Computed values

Calculations on the reaction Si2H6(g) + H* → Si2H5* + H2(g) (exchange with a surface group; the molecule's Si atom gives one of its own H atoms to the leaving group, and takes the surface's) at a surface Si atom that is rebonded to a step on H-covered Si(001)-2×1 with rebonded SB steps (4.73 nm² cell) with ωB97M-V//r2SCAN+rVV10 with a CCSD(T) cluster correction (remark: not checked against measurements) yield an activation barrier from the adsorbed state of 2.37 eV, a saddle-point energy relative to the separated reactants of 1.86 eV, a reverse reaction barrier relative to the adsorbed product state of 2.28 eV and an effective energy barrier including the desorption step (largest climb from any state to any later state) of 2.37 eV.
Calculations on the etch step (*O)2Si(OH)2 + H2O(g) + H2O(g) → (*O)Si(OH)3 + *OH + H2O(g) (H2O breaking the Si-O back bond, with a second H2O as the proton's relay; once the site has reacted with 1 H2O) on OH-functionalized amorphous SiO$_2$ at 4.1 OH/nm² (initial d(Si-O) = 1.61, 1.63, 1.63, 1.63 Å at the reacting Si, 1.63 Å bond broken, cell area 1.45 nm²) with HSE06-D3(BJ)//r2SCAN+rVV10 with a CCSD(T) cluster correction (remark: r2SCAN+rVV10 missed its lab check on barriers; a barrierless path may exist; one patch of a glass that a learned potential made; one site of one small amorphous model; the surface is metastable, as it has a lower form) yield an energy barrier from the adsorbed reactants to the transition state of 1.54 eV, a relative TS energy (separated reactants = 0) of 0.25 eV and an activation energy of the reverse reaction starting from the adsorbed products of 0.92 eV.
With rev-vdW-DF2//r2SCAN+rVV10, we obtain for the reaction Si-H* + Si2H6 → Si-SiH2(SiH3)* + H2 on H-covered Si$_{0.5}$Ge$_{0.5}$(100)-(2×1) in which both atoms of every dimer carry one H each (1.22 nm² supercell) (remark: r2SCAN+rVV10 missed its lab check on barriers; one random arrangement of the alloy; other bonds change too) an E$_a$ from the adsorbed state of 1.98 eV and an E$_{TS}$ − E(separated reactants) of 1.63 eV.
Calculations on the etch step (*N)SnF3 + HCl(g) → *NH + SnClF3(g) (HCl breaking the last Sn-N back bond; once the site has reacted with 2 HF; Sn in place of the reacting Si atom; the site also has a dative bond to *NH; the site also has a dative bond to *NH2) on β-Si$_3$N$_4$(0001) with a mixed termination of 6.0 NH$_2$ nm⁻² and 6.0 NH nm⁻² (1.50 nm² surface cell) with HSE06-D3(BJ)//r2SCAN+rVV10 (remark: r2SCAN+rVV10 missed its lab check on barriers; a higher saddle may lie on the way; the saddle covers only a later part of the step) yield an energy barrier from the adsorbed reactants to the transition state of 0.88 eV, a relative TS energy (separated reactants = 0) of 0.31 eV and an overall E$_a$ (max. rise from any state to a later one, incl. desorption) of 2.05 eV.